Computed values

DFT (PBE) predicts that Mn replacing Ti (Mn_Ti) in TiPtSi (F-43m, #216) (25% Mn-doped) has a lattice constant a of 5.888 Å, a mean distance from the doped site to its 4 nearest neighbours of 2.563 Å and a change in volume per atom of -0.437 %.